DFT results

KZn4(PO4)3 (Pccn)
functional: r²SCAN
2p-projected electron count per O site in the occupied bands: 5.2
band center ε_2p − E_VBM of occupied O states: -2.99 eV

AlMgSr3 (Cmcm)
functional: r²SCAN
3p-projected electron count per Al site in the occupied bands: 3.4
occupied Al 3p band center relative to the Fermi level: -0.92 eV

Ti9ZnBi2 (P4/mmm)
functional: r²SCAN
3d-projected electron count per Ti site in the occupied bands: 3.0
occupied Ti 3d band center relative to the Fermi level: -1.28 eV
3d-projected electron count per Zn site in the occupied bands: 9.9
occupied Zn 3d band center relative to the Fermi level: -7.02 eV
6s-projected electron count per Bi site in the occupied bands: 1.6
occupied Bi 6s band center relative to the Fermi level: -12.21 eV

Sn2IrTi6 (P-62m)
functional: r²SCAN
3d-projected electron count per Ti site in the occupied bands: 2.9
occupied Ti 3d band center relative to the Fermi level: -1.52 eV
5d-projected electron count per Ir site in the occupied bands: 7.9
occupied Ir 5d band center relative to the Fermi level: -3.72 eV
5s-projected electron count per Sn site in the occupied bands: 1.4
occupied Sn 5s band center relative to the Fermi level: -8.10 eV

SnAg3Y2Te6 (C2/m)
functional: r2SCAN+rVV10
4d-projected electron count per Ag site in the occupied bands: 9.9
occupied Ag 4d band center relative to the Fermi level: -4.02 eV
4d-projected electron count per Y site in the occupied bands: 1.9
5s-projected electron count per Sn site in the occupied bands: 1.7
occupied Sn 5s band center relative to the Fermi level: -6.42 eV
5p-projected electron count per Sn site in the occupied bands: 2.0

CaVRh2 (P4/mmm)
functional: r²SCAN
3d-projected electron count per V site in the occupied bands: 3.8
occupied V 3d band center relative to the Fermi level: -2.63 eV
4d-projected electron count per Rh site in the occupied bands: 8.5
occupied Rh 4d band center relative to the Fermi level: -2.80 eV

CaBa2B6O12 (R-3)
functional: r²SCAN
5p-projected electron count per Ba site in the occupied bands: 5.9
band center ε_5p − E_VBM of occupied Ba states: -10.00 eV
2p-projected electron count per B site in the occupied bands: 1.1
band center ε_2p − E_VBM of occupied B states: -4.70 eV
2p-projected electron count per O site in the occupied bands: 5.0
band center ε_2p − E_VBM of occupied O states: -2.64 eV

Ti6C2O (P42/mnm)
functional: r²SCAN
3d-projected electron count per Ti site in the occupied bands: 2.8
occupied Ti 3d band center relative to the Fermi level: -1.84 eV
2p-projected electron count per C site in the occupied bands: 3.4
occupied C 2p band center relative to the Fermi level: -3.63 eV
2p-projected electron count per O site in the occupied bands: 4.9
occupied O 2p band center relative to the Fermi level: -7.50 eV

SnInTl2Br5 (Cmc21)
functional: r2SCAN+rVV10
5s-projected electron count per Sn site in the occupied bands: 2.0
band center ε_5s − E_VBM of occupied Sn states: -5.32 eV
5p-projected electron count per Sn site in the occupied bands: 1.4
4p-projected electron count per Br site in the occupied bands: 5.3
band center ε_4p − E_VBM of occupied Br states: -2.50 eV

C12H22N2O2S2 (P-1)
functional: r2SCAN+rVV10
2p-projected electron count per N site in the occupied bands: 3.2
band center ε_2p − E_VBM of occupied N states: -5.06 eV
3p-projected electron count per S site in the occupied bands: 4.0
band center ε_3p − E_VBM of occupied S states: -2.14 eV

2H-CrSe2
functional: r2SCAN+rVV10
3d-projected electron count per Cr site in the occupied bands: 5.0
band center ε_3d − E_VBM of occupied Cr states: -2.01 eV
4p-projected electron count per Se site in the occupied bands: 4.3
band center ε_4p − E_VBM of occupied Se states: -2.82 eV

C16H16CuN2S4 (P21/c)
functional: r2SCAN+rVV10
2p-projected electron count per N site in the occupied bands: 2.7
band center ε_2p − E_VBM of occupied N states: -6.12 eV
1s-projected electron count per H site in the occupied bands: 0.7
band center ε_1s − E_VBM of occupied H states: -6.75 eV
3d-projected electron count per Cu site in the occupied bands: 9.5
band center ε_3d − E_VBM of occupied Cu states: -2.90 eV